DFT results

NbMoPd₄ (110) in Pmmm (6.8 Å thick film) was studied in r²SCAN, where its work function equals 4.86 eV. Within r²SCAN, HfAgGe₂ (101) in P4/nmm (10.7 Å thick film) is found to have a mean distance to the nearest neighbour of 2.679 Å, a distance between the film's outermost nuclei of 10.41 Å and a shortest distance between two atoms of 2.599 Å. Within GGA-PBEsol, the (100) surface of HfCoSi2 in Cmcm (9.3 Å film) is found to have a density of states within about 0.2 eV of the Fermi level of 0.565 states/eV per atom. Ag on the Zn site (Ag_Zn) in copper zinc tin sulfide (Cu₂ZnSnS₄) in I4̄ (substitution level 1/4) was studied in r²SCAN+rVV10+SOC (remark: doubtful: it includes the strain energy of another functional's geometry), where its substitution energy equals 1.69 eV. Pb substituting for Sn in SnGe2Si5 in Amm2 (1 in 4) was studied in r²SCAN, where its lattice constant a equals 3.978 Å, its lattice constant b equals 8.008 Å, its lattice constant c equals 11.30 Å, its mean distance from the doped site to its 4 nearest neighbours equals 2.596 Å and its change in volume per atom equals 0.497 %. Within DFT-LDA, a 2D form of Zr₂Sn₂S₇Se in Pm (number of layers: 1) (remark: doubtful: the gap is so narrow that the bands may be inverted) is found to have a hole mass (harmonic mean over directions) of 0.327 m_e. Within HSE12s, LaPtNiAl in R3m is found to have a density of states within about 0.4 eV of the Fermi level of 0.483 states/eV per atom. A neutral Ti monovacancy (V_Ti) (site 2 of 4) in HfTi₄Se₅Te₅ in P3m1 (45 atoms/cell) was studied in rev-vdW-DF2, where its density of states within about 0.4 eV of the Fermi level equals 0.528 states/eV per atom. Within PET-OMAD-S (machine-learned potential), a neutral Pd monovacancy (V_Pd) (next to 4 Mg, 6 Pd and 4 Sc) in MgSc₂Pd₃ in P4/mmm (24-site supercell, all Δμ = 0 relative to the elemental phases) is found to have a defect formation energy of 1.97 eV. AlB2-type BaGa2 in P6/mmm was studied in HISS+SOC, where its density of states within about 0.4 eV of the Fermi level equals 0.421 states/eV per atom. Cd on the Ga site (Cd_Ga) (5-fold site) in Ca₂AgCu₄Ga₃ in C222 (substitution level 1/9) was studied in GGA-PBEsol, where its density of states within about 0.4 eV of the Fermi level equals 0.434 states/eV per atom. FeSi4As2P2 in P1 was studied in PBEsol+DMFT, where its calculated band gap equals 0.88 eV.